First-principles data

Within HSE06-D3//r²SCAN+rVV10, BCl3 adsorbed on amorphous SiO2 with 4.1 OH per nm² (coverage 0.69 per nm², intact) (remark: the same calculation in r2SCAN+rVV10 missed its lab check; one small patch, and a learned potential made the glass; the surface is metastable, as it has a lower form) is found to have an adsorption energy (negative if bound) of -0.87 eV.